According to WC, RhCu₂Al₂ [P3m1, trigonal] has a near-Fermi-level density of states (DOS, window half-width ≈ 0.2 eV) of 0.426 states/eV per atom.